Calculated properties

According to r2SCAN+rVV10, the (001) face of monoclinic Ba2GdCl7 [P2_1/c, No. 14] (terminated by Cl over Ba, Cl and Cl, from the bulk band edges) has an E_vac − E_VBM of 6.94 eV.
At the DFT (r2SCAN) level, the (110) surface of Sr2NbO3N [Cmcm] (ending in half a plane of O over O) shows a surface energy per unit area of 1.20 J m-2.
According to DFT (r2SCAN), Al on Zr's site next to N on O's site in monoclinic ZrO2 [P21/c] (remark: the host may rearrange around Al_Zr–N_O(0)) has a (0/2+) thermodynamic transition level above the valence band edge of 1.62 eV and a (2−/0) thermodynamic transition level above the valence band edge of 1.72 eV.
According to r2SCAN with HSE06 band edges, the Va_Ca defect in tetragonal LiCa2C3H [P4/mbm, No. 127] (in the growth regime where the defect forms most readily) (remark: further charges may be stable) has an E_f(q = -2, EF = E_VBM) of 3.03 eV.